## (11-20)-oriented Al4AsSb3 surface (space group P3m1, #156), 10.6 Å film
EV93 results
EA: 3.40 eV

## Mn2FePtNi4 (space group Cmmm)
r²SCAN+rVV10 results
average volume per atom: 12.1 Å3/atom

## RbO4Br (space group Pnma, #62), neutral bromine vacancy, 48-atom cell, from the pure elements
DFT (PBEsol) results
formation energy E_f: 0.55 eV

## Hf3Fe2In3 (space group P31m, #157), germanium-on-indium substitution, 1 in 9
DFT (PBEsol) results
DOS within ~0.4 eV of E_F: 0.752 states/eV per atom

## Ca3GeN3 (space group R-3, #148), neutral nitrogen vacancy, 28-atom cell, from the pure elements
hybrid DFT (HSE06) results
formation energy E_f: 1.85 eV

## Ag6Cu5Al (space group Amm2, #38), neutral silver vacancy (next to 8 Ag, 2 Al and 2 Cu), 36-atom cell, from the pure elements
DFT (PBEsol) results
formation energy E_f: 0.66 eV

## In6GaN7 (space group R-3, #148), yttrium-on-indium substitution, 1 in 12
DFT (r2SCAN) results
calculated largest gap near E_F: 0.743 eV
calculated electronic gap between occupied and empty levels: 0.743 eV

## PdTa2S4Te2 (space group C2/m, #12)
rev-vdW-DF2 results
DOS within ~0.4 eV of E_F: 0.228 states/eV per atom